r2SCAN shifted to the HSE06 gap gives monoclinic PdCa<sub>5</sub>O<sub>6</sub> (#12) an onset of direct absorption at 1 per μm of 3.08 eV, a calculated onset above band gap of 0.02 eV, an onset of direct absorption at 10 per μm of 3.10 eV, a direct absorption at 589 nm of 0.00 per μm and an efficiency of an ideal solar cell 0.5 μm thick by direct absorption of 1.6 %.

r2SCAN meta-GGA gives monoclinic KCOF<sub>3</sub> (potassium trifluoromethanolate) (#14) a r2SCAN gap without the coupling of 7.46 eV.

r2SCAN+U gives rhombohedral WMn<sub>3</sub>O<sub>6</sub> (#148) a sizes of spin moments (with spin-orbit coupling, Mn) of 4.14 μB.

r2SCAN meta-GGA gives Na4Rh3IrSe8 (R-3m) an energy above hull of 22 meV/atom, a cohesive energy of 3.80 eV/atom, a density of 6.23 g/cm³ and a formation energy with spin-orbit coupling of -0.804 eV/atom.